HSE predicts that Si-site P complexed with H in the vicinity of the Si(001)–Si$_{3}$N$_{4}$ interface (Si side of interface 1, d = 9.3 Å) (remark: one site in one model; this method missed its lab check) has an isotropic part of the P$\bar{3}$1 hyperfine tensor on the atom with the most spin, charge state +1 of 438.3 MHz.